DFT results

At the PBE level, SnSi5Ge6 (Cm) (remark: doubtful) shows an electron band mass of 0.10 m_0.
At the LDA level, the (11-20) surface of YSc2AlN4 (R3m) (film 8.0 angstroms in thickness) shows an EA of 2.39 eV.
According to HSE06, the (11-20) surface of Al4P2AsSb (R3m) (film 8.1 angstroms in thickness) has a calculated electronic band gap of 1.56 eV.
At the HSE03 level, FeIn2S4 (I4_1/amd) shows a largest atomic spin magnetic moment of 3.350 Bohr magnetons.
According to rSCAN, a slab model of the (10-11) surface of Li3Al2 (t_film ≈ 11 Å, surface ∥ parent {411}_cubic, outermost Li → Cd) has a work function φ of 4.21 eV.
According to PET-OMAD-S+D3(BJ) (machine-learned potential), CdI2-type MgI2 (P-3m1) has a Voigt–Reuss–Hill shear modulus of 12.61 GPa, a Hill Young's modulus E_H of 31.73 GPa, a single-crystal elastic constant C11 of 51.14 GPa, a single-crystal elastic constant C12 of 15.09 GPa, a single-crystal elastic constant C13 of 10.22 GPa and a single-crystal elastic constant C33 of 30.74 GPa.
According to r2SCAN, the (10-10) surface of NbTa2O6 (P-3m1) (film 9.4 angstroms in thickness) has a work function φ of 4.21 eV.
According to r2SCAN, ScGe2SbS5 (P3m1) (remark: doubtful) has an electron band mass of 0.85 m_0.
At the r2SCAN level, the (010) surface of HfNbN2 (C2/m) (4.6 Å film) shows a work function φ of 3.97 eV.
According to PET-OMAD-S (machine-learned potential), the (0001) surface of Ag (R-3m) (7.0 Å film) has a surface energy σ of 0.99 J/m^2. In the lab, Ag (Fm-3m) shows a mean surface energy of 1.13 J/m² (solid-vapor interface).
At the PBE level, the (010) surface of orthorhombic MgSiN2 (film 16.2 angstroms in thickness) shows a VBM depth below vacuum of 5.48 eV.
At the r2SCAN+D3(BJ) level, the Sn_Bi defect (site 1 of 3) in Bi3SbSe3Te3 (P1) (substitution level 1/9) shows a lattice parameter a of 4.226 angstrom, a cell parameter along the b axis of 7.339 angstrom, a c of 10.37 angstrom, a mean dopant–neighbour distance over the 6 closest atoms of 3.015 angstrom and a change in average atomic volume of -1.075 %.
At the LDA level, P substituting for Se in a sheet of SiSSe (1 in 12) (remark: doubtful) shows a ΔE_sub of 1.60 eV.
According to PET-OMat-S (machine-learned potential), MgLaAuAl (F-43m) has a formation energy per atom of -0.49 eV atom⁻¹.
According to r2SCAN, the (100) surface of ferroelectric orthorhombic HfO2 (film 7.9 angstroms in thickness) has a VBM depth below vacuum of 7.42 eV.
According to PBEsol, the (010) surface of BiSbSTe2 (Pm) (film 10.5 angstroms in thickness) has a VBM depth below vacuum of 4.94 eV.